r²SCAN+rVV10 run on rhombohedral Sc₂Cs₃Cl₉ in R-3c finished: square root of the per-axis mean-square displacement (MSD) of Cs at 0 K = 0.051 angstrom, square root of the per-axis mean-square displacement (MSD) of Sc at 0 K = 0.050 angstrom, square root of the per-axis mean-square displacement (MSD) of Cl at 0 K = 0.064 angstrom
HSE06 + SOC run on Ca2MgSbN in P4/mmm finished: a-axis electrical conductivity per relaxation time σ/τ of the undoped material at 300 K = 0.45 ×10¹⁸ per Ω m s, a-axis electrical conductivity per relaxation time σ/τ of the undoped material at 600 K = 1.6 ×10¹⁸ per Ω m s, a-axis electrical conductivity per relaxation time σ/τ of the undoped material at 900 K = 2.9 ×10¹⁸ per Ω m s, conductivity-to-relaxation-time ratio (undoped, c direction, 300 K) = 0.72 ×10¹⁸ per Ω m s, conductivity-to-relaxation-time ratio (undoped, c direction, 600 K) = 2.7 ×10¹⁸ per Ω m s, conductivity-to-relaxation-time ratio (undoped, c direction, 900 K) = 5.3 ×10¹⁸ per Ω m s